Computed values

We ran r2SCAN+rVV10 on monoclinic Ag3SbTe4(20-1) surface (space group C2/m) and found that its surface formation energy is 0.5 J/m².